First-principles data

| crystal | space group | method | 4d-projected electron count per Ru site in the occupied bands | ruthenium 4d band centre (filled states only, Fermi level at zero) [eV] | 3p-projected electron count per Al site in the occupied bands | aluminum 3p band centre (filled states only, Fermi level at zero) [eV] | 3p-projected electron count per Si site in the occupied bands | silicon 3p band centre (filled states only, Fermi level at zero) [eV] |
|---|---|---|---|---|---|---|---|---|
| RuAlSi | P-1, #2 | r2SCAN meta-GGA | 7.6 | -3.43 | 2.1 | -5.29 | 2.7 | -5.26 |